Calculated properties

diffusion of the Ni vacancy along the Σ9 (221)[1-10] symmetric tilt grain boundary in CsCl-type NiAl by GGA-PBEsol (remark: not checked against measurements) -> migration barrier (along [1-10]) 1.71 eV, migration barrier (along [11-4]) 1.95 eV, migration barrier in the easiest direction minus the bulk's -0.93 eV, migration barrier in the easiest direction minus the bulk's, plus the segregation energy -1.05 eV
TaPd (space group No. 129), r2SCAN structure by r2SCAN + spin-orbit coupling -> mean Fermi velocity 5.78 ×10⁵ m/s
gas-phase dissociative electron attachment e⁻ + AlMe(SH) → Al(SH)⁻ + CH3 by CCSD(T)//ωB97X-D3(BJ) (remark: not checked against measurements) -> thermochemical threshold energy at 0 K 1.35 eV
MgO, Li dopant on a Mg site (Li_Mg), charge -1 by GGA-PBEsol -> on-site force constant of Li (in any direction) 3.5 eV/Å²